| compound | symmetry | method | density [g/cm³] | energy above competing phases [meV/atom] | cohesive energy [eV/atom] |
|---|---|---|---|---|---|
| elpasolite Cs2NaLaF6 | Fm-3m | r2SCAN | 4.54 | 21 | 4.70 |